LiRhSbSc (space group F4̄3m, #216)
functional: BLYP
compression modulus: 100 GPa